First-principles data

Calculations on monoclinic GeSiAs2O (space group Cc) with r2SCAN+D3(BJ) yield an effective mass of electrons of 0.35 m0.

With PBE, we obtain for Hf3ZrC4 (space group R-3m) (-0.75% uniaxial strain along [0001]) an electronic DOS in a window of about ±0.2 eV centered on the Fermi energy of 0.141 states/eV per atom, an energy difference ΔE with respect to the unstrained lattice of 0.949 meV atom⁻¹ and a longitudinal stress in uniaxial tension (+) or compression (−) of -3.038 GPa.

Calculations on trigonal Sb3GaAs4 (space group P3m1) (3 GPa) with optB88-vdW yield an electronic DOS in a window of about ±0.2 eV centered on the Fermi energy of 0.286 states/eV per atom.

Calculations on beta-MoSi2 (space group P6_222) (+1% (0001) biaxial strain) with PBE yield a lowest ω_opt(Γ) (< 0 if imaginary) of 189.3 cm⁻¹.